First-principles data

With B3LYP-D4/C-PCM with no outer waters, we obtain for Co(NH₃)₅(H₂O)²⁺ (aq) (geometry: octahedral, multiplicity: 4) a shortest bond length from Co to ammonia of 2.171 Å, a longest bond length from Co to ammonia of 2.192 Å and a d(Co–OH2) of 2.264 Å.

Calculations on Si-terminated MnP-type RhSi(011) with an adlayer of PF₃ (axes b < a < c) (1.58 nm² surface supercell) with rev-vdW-DF2 (remark: not checked against measurements) yield an average adsorption energy per adsorbate at a coverage of 0.6 nm⁻² (negative if bound) of -1.17 eV, an average adsorption energy per adsorbate at a coverage of 1.3 nm⁻² (negative if bound) of -1.18 eV, an average adsorption energy per adsorbate at a coverage of 1.9 nm⁻² (negative if bound) of -1.19 eV, an average adsorption energy per adsorbate at a coverage of 2.5 nm⁻² (negative if bound) of -1.19 eV, an average adsorption energy per adsorbate at a coverage of 3.2 nm⁻² (negative if bound) of -1.13 eV and an average adsorption energy per adsorbate at a coverage of 3.8 nm⁻² (negative if bound) of -1.08 eV.

With ωB97X-D3(BJ), we obtain for the gas-phase reaction H2O + SiCl(OSiH3)3 → HCl + Si(OH)(OSiH3)3 (second reactant: a molecular model of a chloride; surface modeled: silica) an interatomic distance R(H-Cl) of the newly created bond in the first product of 1.28 Å, a first-product Mayer bond order for the newly created H–Cl bond of 0.99, a new Si–O bond length in the second product of 1.63 Å, a Mayer bond order (MBO) of the newly formed Si–O bond in the second product of 1.34 and a q(Si) (Hirshfeld, reaction site, second product) of 0.61 e.

Calculations on a C atom (in CO; bonded to O, and to 3 Mo of the surface) of the adsorbed product of the step W(CO)6 → W(CO)5* + CO* on bare Mo(110) (coverage 0.89 per nm²) with r2SCAN+rVV10 (remark: the product may have lower forms) yield a d_C-O of 1.27 Å, a closest C–Mo contact distance to the surface of 1.97 Å, a longest C–Mo(surf) bond length of 2.34 Å and a height z (z = 0 at the top heavy atom of the adsorbate-free surface) of 1.4 Å.